First-principles data

## O at the Σ9 (114)[1-10] symmetric tilt grain boundary in bcc W, one solute atom per 0.85 nm²
PBEsol results
remark: the same calculation in r2SCAN missed its lab check
impurity segregation energy at the preferred site with respect to an interstitial position in bulk W (negative = exothermic): -2.97 eV